compound  symmetry  case  theory  remark  result  measured
NO on the Ni/Si-terminated NiSi(010) surface (b < a < c setting)  -  -  RPBE//rev-vdW-DF2  the same calculation in rev-vdW-DF2 missed its lab check  E$_{ads}$ (negative if bound) -1.82 eV; energy of formation from NH$_3$(g), H$_2$O(g) and H$_2$(g) 2.28 eV  -
bare Mo(110)  -  band of the skeletal bend at S bonded to C and three Mo (mixed with the Mo-S stretch of S bonded to C and three Mo; skeletal bend at Mo bonded to 10 Mo and S; one mode per cell) at the reacting site after the step EtSH → SEt* + H* (EtSH dissociates at a bond to H), 1.1 nm² cell  r2SCAN+rVV10  not checked against measurements; the product may have lower forms  IR intensity per cell from the dynamic dipole normal to the surface 0.0 km/mol  -
O$_2$ adsorbate on Ru(10-15)  -  -  RPBE//rev-vdW-DF2  the same calculation in rev-vdW-DF2 missed its lab check; some starts fell apart, so it may be short-lived  E$_{ads}$ (negative if bound) -2.23 eV; E$_f$ (vs. H$_2$O(g), H$_2$(g)) 2.49 eV  -
imidazole adsorbed on hydroxylated monoclinic ZrO2(-111), with 4.5 bridging OH per nm²  -  associative (non-dissociative) adsorption at 0.75 nm⁻²  HSE06-D3//r2SCAN+rVV10  not checked against measurements  adsorption energy E$_{ads}$ (negative = exothermic) -1.38 eV  -
isolated neutral Zr–Ta atom pair  -  lowest-energy spin-unrestricted solution found  scalar-relativistic r2SCAN  -  expectation value of S² at a separation of 0.8 Å 0.75; expectation value of S² at a separation of 0.9 Å 0.75; expectation value of S² at a separation of 1 Å 0.75; expectation value of S² at a separation of 1.1 Å 0.75; expectation value of S² at a separation of 1.2 Å 0.75; expectation value of S² at a separation of 1.3 Å 0.75  -
vitreous Si$_4$O$_5$N$_2$  -  one HCl molecule, TS geometry, bottleneck site of one supercell, within a ring formed by 8 Si, 4 N and 4 O atoms, centred 1.86 Å from the closest atom of the undistorted network, shortest contact H···O = 2.03 Å  r2SCAN+rVV10  a learned potential made the glass; for the intact gas, which may also react with the glass  QTAIM charge of the molecule 0.00 e; bond length of the molecule 1.283 angstrom; greatest distance moved by any atom of the glass 0.72 angstrom; E$_{strain}$ (glass) 1.68 eV  -
orthorhombic Pca2_1 HfO$_2$ with Al and Si on 12.5% and 6.25% of the cation sites and compensating V_O on 3.12% of the O sites  -  stress-free, one Hf$_{26}$Al$_4$Si$_2$O$_{62}$ SQS, monodomain, 1 = long axis, 3 = polarization direction with fluorite as the nonpolar reference  r2SCAN meta-GGA  not checked against measurements  C$_{11}$ 275 GPa; C$_{22}$ 349 GPa; C$_{33}$ 338 GPa; C$_{23}$ 114 GPa; C$_{13}$ 89 GPa; C$_{12}$ 123 GPa  -
(2×1)-reconstructed Ge(100) carrying one Cl on every dimer atom  -  etch step (*Ge)GeCl3 + *Ge-Cl → *Ge-*Ge + GeCl4(g), where the two that stay were already bonded before the step (GeCl4 leaving, with a neighbour's Cl; once the site has reacted with 2 Cl2), 1.28 nm² surface cell  rev-vdW-DF2//r2SCAN+rVV10  r2SCAN+rVV10 missed its lab check on desorption; includes the strain of a crowded layer  reaction energy including product desorption -0.60 eV  -
amorphous multicomponent oxide with In, Ga and Zn cations in a mole ratio of 5:1:6  -  O vacancy (charge +1; the missing O was bonded to 1 In, 1 Ga and 2 Zn; nearest metals Ga at 1.7 Å, Zn at 1.8 Å, Zn at 2.0 Å, In at 2.6 Å and Zn at 3.3 Å)  HSE06 on r2SCAN geometries  not checked against measurements; a learned potential made the glass; this form is never the stable one in HSE06  In, Ga and H hyperfine-induced ESR width (SD of the full spectrum about its centre) 24.7 mT; RMS field spread σ$_B$ of the whole In, Ga and H EPR hyperfine pattern about its center of gravity (largest single-nucleus contribution excluded) 5.7 mT; effective fraction of the ~160-atom cell over which the spin is delocalised (participation ratio) 0.071  -
monoclinic MoAl$_3$  C2/m  -  r2SCAN+rVV10//rev-vdW-DF2  on a k-mesh that can miss the band edges  calculated band gap 0.01 eV  MoAl3 (phase not stated): band gap = 0 eV (metallic, no gap)
monoclinic HfO$_2$  -  Ni-on-Hf substitution, charge +1, spin 1/2, about C1 symmetry, nucleus: Ni with 6 O at 1.84 to 2.06 Å, part of the defect, 1.95 Å from the atom with the most spin  HSE06 hybrid DFT  transition-metal guests' couplings missed their lab check; a lower, rearranged state exists; the ground state is unsure; much of the isotropic part may be the PAW potential's error; the orbital term is left out, and may be large  Fermi contact term for ⁶¹Ni 17.1 MHz  -
the aqueous cleavage of the Si-O bond of Si(OSiH3)2(OH)-OSiH3 (a cluster model of SiO2) by NH2OH (by its O)  -  3 further explicit waters, etchant at 1 mol/L, associative path  LC-ωPBE-D3(BJ)/SMD//B3LYP-D4  this method missed its lab check  G(reactant complex) − G(separated reactants) at 25 °C 23.1 kJ mol⁻¹; Gibbs free energy change at 25 °C from the separated reactants to transition state 1 (Si-O bond-forming step) 43.7 kJ mol⁻¹; G(first intermediate, adduct) − G(separated reactants) at 25 °C 31.3 kJ mol⁻¹; Gibbs free energy of the second intermediate (adduct) relative to the separated reactants at 25 °C 90.2 kJ mol⁻¹; Gibbs free energy of the product complex relative to the separated reactants at 25 °C 48.3 kJ mol⁻¹  -
gaseous TaEtCl3⁻  -  triplet, anion of: trichloro(ethyl)tantalum  ωB97X-D3(BJ)  a ground state's spin is unsure  zero-point vibrational energy 1.802 eV  -
unsupported ultrathin film of rutile-phase TiO$_2$ (P42/mnm) consisting of 6 cation planes parallel to (101)  -  2×1 cell, with 1 × (O replaced by 2 F) on each face per 50 Å² cell  PBEsol on r2SCAN+rVV10 geometries  not checked against measurements; these methods wrongly put other TiO2 phases below rutile  energy relative to the bulk rutile (P42/mnm) phase and free HF and H2O at 0 K 134.4 meV per cation  -
SiCl$_2$CH$_3$* dissociation to CH$_3$* + SiCl$_2$* on Si-terminated WSi$_2$(112) (tetragonal phase)  -  -  harmonic transition-state theory on optB88-vdW//rev-vdW-DF2  the same calculation in rev-vdW-DF2 missed its lab check on barriers; only an estimate, as no saddle converged  lg(k$_{fwd}$/s⁻¹) at 200 °C 0.3; lg(k$_{fwd}$/s⁻¹) at 300 °C 2.3; lg(k$_{fwd}$/s⁻¹) at 400 °C 3.8; log10 k$_b$ (s⁻¹ per site, unit coverages) at 300 °C 1.1  -
third transition state in the aqueous cleavage of the Si-O bond of Si(OH)3-OH by HF  -  3 further explicit waters, etchant at 1 mol/L, associative path; at this point: Si-O breaks  ωB97M-V/SMD//B3LYP-D4  -  Wiberg bond index (WBI) for the Si-O bond to the departing group 0.21; IAO net charge q(Si) of the central atom 1.95 e; IAO partial charge of the leaving oxygen atom -0.76 e  -
Gd_Hf–V_O pair at the 180° (010) DW in polar o-phase Hf$_{0.5}$Zr$_{0.5}$O$_2$ (Pca2_1)  -  wall retaining the tetragonal pattern and polar-layer alignment, layer-by-layer cation order along [001], q = +1, defect at reduced coordinates (0, 0, 0) and (0.25, -0.25, 0.25) of the nonpolar parent structure, 3-fold oxygen site, 53 Å² of wall per defect  r2SCAN on r2SCAN+rVV10 geometries  not checked against measurements; the wall slides freely from some places; the wall is held partway through a step, so it depends on the defects' spacing; uncorrected for its images' field, which can attract the wall  binding energy between defect and domain wall, E$_b$ > 0 for attraction 0.511 eV  -
H atom transfer from adsorbed SiH$_3$N(CH$_3$)$_2$ to the Si-terminated CoSi$_2$(111) surface, leaving SiH$_2$N(CH$_3$)$_2$*  -  -  rev-vdW-DF2  the saddle is mainly another motion than the bond's breaking  r(Si···H) of the scissile bond in the transition structure 1.52 angstrom; abs(ν$_{imag}$) at the TS, rigid slab 232 cm⁻¹; net Bader charge of the adsorbate at the transition state -0.04 e; ΔZPE‡ (forward) -0.05 eV  -
Ti-O bond breaking by HF(aq) plus H$_3$O⁺(aq) in TiO$_2$ modeled as a TiF$_3$-OTi(OH)$_3$ cluster  -  route starting with metal binding of the new group, in 1 M pre-associated etchant with 3 extra explicit solvent waters  ωB97M-V/C-PCM//B3LYP-D4  this method missed its lab check; the metal has fewer neighbors than in many solids, so may react far more easily than its film; the metal may hold too few waters; ωB97M-V's barriers on metals are below measured ones; forms with a further bridge, which can be much lower, were left out  Δ‡G at 25 °C (greatest increase from the reactants or any preceding local minimum) 44.4 kJ mol⁻¹; log10 of the per-bond transition state theory rate in s⁻¹ at 25 °C with 1 M preformed etchant complex 5.0  -
clean (100) surface of TiN  -  reaction [C4H9S]* + Zr(NMe2)4 → NMe2* + [C4H9S]Zr(NMe2)3 (Zr(NMe2)4 = tetrakis(dimethylamido)zirconium) at a full inhibitor layer of butanethiol (bound by BuSH → C4H9S* + ½ H2; 5.6 per nm²), less one molecule per cell,, 1.78 nm² supercell  optB88-vdW//r2SCAN+rVV10  not checked against measurements; other bonds change too; the reference layer relaxed to a lower form  reaction energy to the adsorbed products, relative to the separated reactants 1.19 eV; energy of the separated products relative to the separated reactants 1.39 eV  -
subsurface interstitial F under the Al/Sc-terminated Al3Sc(111) surface  -  the most weakly bound atom of an adsorbed layer of 10.3 F atoms/nm² (9 per cell), with the others left on the surface, most stable site up to 2.15 Å deep  rev-vdW-DF2  -  largest atomic displacement in the host lattice caused by all the cell's fluorine atoms together 0.48 angstrom; substrate deformation energy per supercell caused by all its F atoms 1.84 eV  -
Cu  Fm-3m  Si-B pair (Si on Cu's site and interstitial B), 108-site supercell, 1.97 Å apart, sharing no host neighbours, B beside 5 Cu  PBEsol on rescaled r2SCAN geometries  not checked against measurements; the lone B has another site of nearly the same energy  E$_{bind}$ (> 0 attractive, < 0 repulsive) -0.129 eV  -
extra Co atom in amorphous hydrogenated SiC (SiC:H) containing 42% H  -  in charge state 0, mean value across supercells  r2SCAN meta-GGA  not checked against measurements; the glass is a bond-switching model; a lower path may be missing  E$_m$ (10 Å, from lowest-energy site) 2.24 eV  -
hexagonal Pd$_2$Si  P-62m  freestanding 0.9 nm (0001) film, 5 atomic layers, both surfaces Pd/Si-terminated and cleaved 1.75 Å above the next Pd/Si layer  RPBE on rescaled r2SCAN geometries  this method missed its lab check on elements' work functions  workfunction ϕ 4.23 eV  -
interstitial C at the (101)[010] symmetric tilt grain boundary in θ-CuAl2  -  one solute atom per 0.92 nm²  RPBE  not checked against measurements; a lower structure of the clean boundary exists  E$_{seg}$ at the most stable site, relative to a bulk CuAl$_2$ interstitial site (negative = bound) -0.62 eV  -
interstitial H in a stack of a-Al$_2$O$_3$ between W(110) electrodes, O-enriched by 6.2 per nm²  -  separation of 1.2 Å from the electrode's top atomic plane facing interface 1, areal concentration 8.8×10¹³ cm⁻²  LAK  one site in one model; not checked against measurements  E$_f$ at the electrode's E$_F$ (H$_2$ molecule reference) -0.52 eV  -
bare W(110)  -  tetrakis(dimethylamido)hafnium adsorbed on a full inhibitor layer of C6H6 (bound by C6H6 → C6H5* + ½ H2; 2.7 per nm²), less one molecule per cell,, 1.48 nm² cell, gas at 10 Pa  transition-state theory on r2SCAN+rVV10  not checked against measurements; with estimated vibrations  log10 of the fractional coverage of physisorbed or chemisorbed intact molecules in equilibrium with the gas at 250 °C, not counting reactions -6.2  -
amorphous multicomponent oxide with In, Ga and Zn cations in a mole ratio of 4:2:3  -  O atom (bonded to 1 In, 1 Ga and 2 Zn at 1.88 to 2.34 Å), melt-quench model no. 3, without defects  r2SCAN meta-GGA  such values missed their lab check; a learned potential made the glass  ¹⁷O C_Q -1.30 MHz; EFG tensor asymmetry 0.80  -
Ti  P63/mmc  Cr on Ti's site at the I2 stacking fault on (0001)  r2SCAN meta-GGA  this method probably overstates the magnetism  shortest interatomic distance from Cr at the site adjacent to the fault plane (closest site) 2.881 angstrom; shortest interatomic distance to Cr at a site far from the fault 2.846 angstrom; relaxation volume far from the fault -2.0 Å³  -
vacancy–impurity complex In_B–V_N in 2D h-BN (free-standing monolayer)  -  -  dielectric-dependent range-separated hybrid r2SCAN  -  equilibrium charge state at midgap 0.00 e; most positive thermodynamically stable charge 1 e; most negative thermodynamically stable charge -1 e  -
the aqueous equilibrium [RuOF3(OH)(H2O)] + HF ⇌ [RuOF4(H2O)] + H2O  -  -  ωB97M-V/SMD//B3LYP-D4 with 12 explicit outer waters  not checked against measurements, and ωB97M-V/SMD's mean absolute error on binding constants is 1.8 log units; a closed shell was kept, though an open one is lower; spin-contaminated  logarithmic equilibrium constant log K at 25 °C -10.3; Δ$_r$G° at 25 °C 58.9 kJ mol⁻¹  -
NH$_3$ attack on a Ga(OH)$_2$(H$_2$O)-NHGa(OH)$_2$(H$_2$O) cluster representing GaN with Ga–N bond rupture in aqueous medium  -  pathway with the entering group first bound to the metal, at 1 M etchant with 3 more explicit waters  ωB97M-V/C-PCM//B3LYP-D4  this method missed its lab check; includes the metal's uptake of water; the metal may hold too few waters; forms with a further bridge, which can be much lower, were left out  G(reactant complex) − G(separated reactants) at 25 °C -26.3 kJ mol⁻¹; Gibbs free energy change at 25 °C from the separated reactants to transition state 1 (Ga-N bond-forming step) 14.5 kJ mol⁻¹; Gibbs free energy change from the separated reactants to the bond-intact intermediate bearing a new non-water ligand on the metal center at 25 °C -15.1 kJ mol⁻¹; Gibbs free energy of TS2 (Ga–N bond cleavage) relative to the separated reactants at 25 °C 28.2 kJ mol⁻¹; Gibbs free energy of the product complex relative to the separated reactants at 25 °C -28.1 kJ mol⁻¹  -